Computed values

Q: What does rev-vdW-DF2 give for the NH₃/Ru(0001) adsorption system?
A: The shortest bond from adsorbate N to surface Ru is 2.20 Å and the N-H bond length within the adsorbate is 1.02 Å.